Compound  Symmetry  Functional  Remark  Formation enthalpy [eV per atom]
monoclinic NbMoS4  Cm  LDA  doubtful: it includes the strain energy of another functional's geometry  -1.15
rhombohedral YMo6S8  R-3  PW91  doubtful: it includes the strain energy of another functional's geometry  -0.94
tetragonal NaCuTe  P4/nmm  PBE+SOC  -  -0.46
orthorhombic Au2AgSn  Amm2  GGA-PBE  doubtful: it includes the strain energy of another functional's geometry  -0.04
orthorhombic CdZn11  Pmm2  SevenNet-0 (machine-learned potential)  -  0.02
tetragonal NbZrWN3  I4mm  GGA-PBEsol  doubtful: it includes the strain energy of another functional's geometry  -1.22
MoCrS4  P-6m2  rVV10  -  -0.85
In2Ga3AlSb6  P3m1  GGA-PBEsol  -  -0.07
rhombohedral TaSiC2  R3m  AM05  -  0.12
rhombohedral Cd2Hg5Te7  R3m  WC  -  -0.20
monoclinic CaLuScTe2Se2  P2/m  optB88-vdW  -  -1.69
cubic CuRh2P2I2  F-43m  LDA  doubtful: it includes the strain energy of another functional's geometry  -0.23
rhombohedral HgSiO3  R32  r2SCAN+D3(BJ)  doubtful: it includes the strain energy of another functional's geometry  -1.62
cubic Mg3ZnN  Pm-3m  GGA-PBE  -  -0.33
rhombohedral In3Ga2Sb5  R3m  MACE-MPA-0 (machine-learned potential)  -  -0.12
trigonal Ti5SiC6  P31m  GGA-PBEsol  -  -0.41